DFT results

Formula, System, Method, Remark, Result
B on Si's site with added H near the interface of nitrided SiO2 on 4H-SiC(11-20), distance 1.9 Å from interface 1 into 4H-SiC, DFT (r2SCAN), one site in one model; one charge is only metastable; its depth differs with its charge; the same calculation in HSE06 missed its lab check, "trap energy ET − EV for the 0/-2 transition, with EV of 4H-SiC 3.19 eV; trap energy ET − EV for the -1/-2 transition, with EV of 4H-SiC 3.23 eV"
Si dangling bond (backed by three C) with added SH near the interface of Al2O3 on 4H-SiC(0001), 0.9 Å into the 4H-SiC from its (0001) silicon-face interface with Al2O3 (interface 1), HISS, one site in one model; a lower structure may be missing; the passivant also bonds to other atoms; the passivant doesn't stay bonded at the defect; the defect moves or rebonds away from this site; a nearby site is lower; a lower state of another sort isn't counted; its depth differs with its charge; the same calculation in HSE06 missed its lab check, "trap energy ET − EV for the +2/0 transition, with EV of 4H-SiC 0.91 eV"